First-principles data

Si5C3Ge2 (Imm2)
functional: r²SCAN
remark: doubtful: it relaxed to a cell whose proportions differ from the given one's by over 8%
cell volume per atom: 13.8 Å³ per atom